{"compound": "amorphous InGaZnO4 (cooled at 270 K/ps)", "system": "O atom (bonded to 1 In and 2 Ga; 3.03 Å from the defect) at interstitial H (charge +1; as a hydroxyl; nearest metals Zn at 2.4 Å, Zn at 2.6 Å, In at 2.7 Å, Ga at 3.0 Å and In at 3.0 Å)", "method": "DFT-r2SCAN", "remark": "not checked against measurements; a learned potential made the glass; includes a lasting rearrangement of the glass; without the cell's charged background, about 0.2 eV higher per unit of positive charge; with the core hole its sign may differ", "initial-state O 1s binding-energy shift (relative to its element's mean in the defect-free film) [eV]": 0.34, "initial-state O 1s binding-energy shift (relative to the same atom without the defect) [eV]": -0.04}